{"formula": "AgFeGa4Se8", "sg": "No. 5", "case": "neutral interstitial Fe, 28-atom simulation cell", "xc": "DFT-r2SCAN", "density of states N(E) averaged over approximately EF ± 0.4 eV [states/eV per atom]": 0.085, "spin polarization near the Fermi level [%]": -71.23, "net spin magnetization integrated over the cell [μB]": 12, "largest atomic spin magnetic moment [μB]": 3.293}
{"formula": "thiospinel CuTi2S4", "sg": "Fd-3m", "xc": "AM05", "remark": "doubtful", "density of states N(E) averaged over approximately EF ± 0.4 eV [states/eV per atom]": 0.455}